Computed values

When NaLiCdO2 (P3m1) is calculated with r2SCAN+D4, the theoretical bandgap is 1.50 eV.
We ran AM05 on ordered Mg0.5Cd0.5 (P4/mmm) (same cell size and shape as PdCd) and found that its electronic density of states near the Fermi level (within about 0.2 eV) is 0.281 states/eV per atom, its free-carrier plasma energy averaged over all directions is 8.821 eV, its basal-plane Drude plasma energy ħω_p is 8.479 eV, its c-axis unscreened plasma energy is 9.468 eV, its directionally averaged resistivity–mean free path product is 8.702 10⁻¹⁶ Ω m² and its ρλ perpendicular to the c-axis is 9.379 10⁻¹⁶ Ω m².
When Mg5Co (P4/mmm) is calculated with PBEsol, the electronic density of states near the Fermi level (within about 0.2 eV) is 0.526 states/eV per atom, the free-carrier plasma energy averaged over all directions is 5.358 eV, the basal-plane Drude plasma energy ħω_p is 5.291 eV, the c-axis unscreened plasma energy is 5.489 eV, the directionally averaged resistivity–mean free path product is 12.61 10⁻¹⁶ Ω m² and the ρλ perpendicular to the c-axis is 13.45 10⁻¹⁶ Ω m².
When CdSc2ZrO (P4/mmm) (same cell size and shape as MgSc2ZrO) is calculated with HSE06, the electronic density of states near the Fermi level (within about 0.2 eV) is 0.481 states/eV per atom.
When ordered Ga0.5Al0.5BN2 (Amm2) ((001) plane strained biaxially by -1.6%) is calculated with r2SCAN (remark: without LO-TO splitting), the ω_max(Γ) is 973 cm⁻¹.
We ran PBEsol+SOC on FePd2Cu (P4/mmm) (-0.75% uniaxial strain along [001]) and found that its electronic density of states near the Fermi level (within about 0.2 eV) is 0.720 states/eV per atom, its largest local magnetic moment (spin contribution) is 3.025 μ_B and its largest orbital moment magnitude on any atom is 0.074 μ_B.
We ran PBEsol on LaHgSi (I41md) and found that its lowest optical-branch frequency at the BZ center (negative for an imaginary mode) is 23.60 cm⁻¹.
We ran r2SCAN on AlNbO4 (Pnc2) and found that its volume is 10.1 Å³/atom.
When TlCdInI2Br4 (C2) is calculated with r2SCAN, the effective mass of electrons is 0.82 m₀.
We ran PBEsol on NaGaSn (P63/mmc) and found that its lowest optical-branch frequency at the BZ center (negative for an imaginary mode) is -70.94 cm⁻¹.
We ran r2SCAN on ZrCu2Ga (P63/mmc) and found that its bulk resistivity at room temperature is 36.5 μΩ·cm.
When LaPdGe2Si (I4mm) ((100) plane strained biaxially by +1%) is calculated with r2SCAN (remark: without LO-TO splitting), the ω_max(Γ) is 330 cm⁻¹.